First-principles data

crystal, functional, remark, result
amorphous Hf85Si15 oxynitride with 42% N, r2SCAN+rVV10, a learned potential made the glass, mean Born charge (Hf) 4.82 e; mean Born charge (N) -3.11 e; mean Born charge (O) -2.58 e; mean Born charge (Si) 3.52 e
amorphous Hf84Mg16 oxide, r2SCAN+rVV10, a learned potential made the glass, mean Born charge (Hf) 4.93 e; mean Born charge (Mg) 2.19 e; mean Born charge (O) -2.44 e
(Ta2O5)0.63(La2O3)0.37 glass, r2SCAN+rVV10, a learned potential made the glass, mean Born charge (La) 4.35 e; mean Born charge (O) -2.46 e; mean Born charge (Ta) 5.74 e
amorphous Al60Si40 oxynitride with 50% N, r2SCAN+rVV10, a learned potential made the glass, mean Born charge (Al) 2.76 e; mean Born charge (N) -2.31 e; mean Born charge (O) -1.97 e; mean Born charge (Si) 3.14 e
Si0.74Al0.26O1.65N0.14 glass, r2SCAN+rVV10, a learned potential made the glass, mean Born charge (Al) 2.63 e; mean Born charge (N) -1.94 e; mean Born charge (O) -1.66 e; mean Born charge (Si) 3.17 e
(SiO2)0.526(GeO2)0.331(Al2O3)0.074(B2O3)0.069 glass, r2SCAN+rVV10, a learned potential made the glass, mean Born charge (Al) 2.71 e; mean Born charge (B) 2.25 e; mean Born charge (Ge) 3.24 e; mean Born charge (O) -1.63 e; mean Born charge (Si) 3.27 e
amorphous Ge28Ga17Se55, r2SCAN+rVV10, a learned potential made the glass, mean Born charge (Ga) 2.61 e; mean Born charge (Ge) 2.20 e; mean Born charge (Se) -1.94 e
Si53C30H10N7 glass (ρ = 2.502 g/cm³), r2SCAN+rVV10, a learned potential made the glass, mean Born charge (C) -2.77 e; mean Born charge (H) -0.68 e; mean Born charge (N) -3.11 e; mean Born charge (Si) 2.08 e
amorphous Zn65In25Sn10 oxide, r2SCAN+rVV10, a learned potential made the glass, mean Born charge (In) 3.22 e; mean Born charge (O) -2.10 e; mean Born charge (Sn) 3.91 e; mean Born charge (Zn) 2.12 e
amorphous Si56Al35Zr9 oxynitride with 34% N, r2SCAN+rVV10, a learned potential made the glass, mean Born charge (Al) 2.78 e; mean Born charge (N) -2.27 e; mean Born charge (O) -1.94 e; mean Born charge (Si) 3.25 e; mean Born charge (Zr) 4.44 e
"SnO2–In2O3 glass (69.3 mol% SnO2, 30.7 mol% In2O3)", r2SCAN+rVV10, a learned potential made the glass, mean Born charge (In) 3.35 e; mean Born charge (O) -2.11 e; mean Born charge (Sn) 4.05 e
amorphous Hf67Lu18Ta9La6 oxide, r2SCAN+rVV10, a learned potential made the glass, mean Born charge (Hf) 4.99 e; mean Born charge (La) 4.30 e; mean Born charge (Lu) 3.83 e; mean Born charge (O) -2.48 e; mean Born charge (Ta) 5.66 e
(HfO2)0.857(Lu2O3)0.143 glass, r2SCAN+rVV10, a learned potential made the glass, mean Born charge (Hf) 4.92 e; mean Born charge (Lu) 3.79 e; mean Born charge (O) -2.47 e
Al0.45Si0.3Y0.25O1.37N0.19 glass, r2SCAN+rVV10, a learned potential made the glass, mean Born charge (Al) 2.74 e; mean Born charge (N) -2.24 e; mean Born charge (O) -1.96 e; mean Born charge (Si) 3.17 e; mean Born charge (Y) 3.65 e
amorphous Si61Al27B12 oxynitride with 14% N, r2SCAN+rVV10, a learned potential made the glass, mean Born charge (Al) 2.68 e; mean Born charge (B) 2.10 e; mean Born charge (N) -1.95 e; mean Born charge (O) -1.69 e; mean Born charge (Si) 3.18 e
(HfO2)0.51(ZrO2)0.4(SrO)0.09 glass, r2SCAN+rVV10, a learned potential made the glass, mean Born charge (Hf) 4.94 e; mean Born charge (O) -2.51 e; mean Born charge (Sr) 2.66 e; mean Born charge (Zr) 5.06 e
amorphous In43Sn32Al25 oxide, r2SCAN+rVV10, a learned potential made the glass, mean Born charge (Al) 2.87 e; mean Born charge (In) 3.32 e; mean Born charge (O) -2.06 e; mean Born charge (Sn) 3.97 e
ZrO2-HfO2 glass (molar ratio 67:33), r2SCAN+rVV10, a learned potential made the glass, mean Born charge (Hf) 5.07 e; mean Born charge (O) -2.57 e; mean Born charge (Zr) 5.17 e
amorphous N55Si30B15 at 2.854 g/cm³, r2SCAN+rVV10, a learned potential made the glass, mean Born charge (B) 2.16 e; mean Born charge (N) -2.41 e; mean Born charge (Si) 3.35 e
"ZrO2–TiO2 glass (87 mol% ZrO2, 13 mol% TiO2)", r2SCAN+rVV10, a learned potential made the glass, mean Born charge (O) -2.60 e; mean Born charge (Ti) 4.90 e; mean Born charge (Zr) 5.26 e
amorphous Zn67Ga33 oxide, r2SCAN+rVV10, a learned potential made the glass, mean Born charge (Ga) 2.86 e; mean Born charge (O) -2.01 e; mean Born charge (Zn) 2.09 e
Si0.62Al0.38O1.55N0.17 glass, r2SCAN+rVV10, a learned potential made the glass, mean Born charge (Al) 2.76 e; mean Born charge (N) -2.02 e; mean Born charge (O) -1.73 e; mean Born charge (Si) 3.18 e
Si48H29N23 glass (ρ = 2.464 g/cm³), r2SCAN+rVV10, a learned potential made the glass, mean Born charge (H) -0.50 e; mean Born charge (N) -2.92 e; mean Born charge (Si) 1.71 e
amorphous Si58B21Ca21 oxynitride with 29% N, r2SCAN+rVV10, a learned potential made the glass, mean Born charge (B) 2.07 e; mean Born charge (Ca) 2.38 e; mean Born charge (N) -2.11 e; mean Born charge (O) -1.80 e; mean Born charge (Si) 3.19 e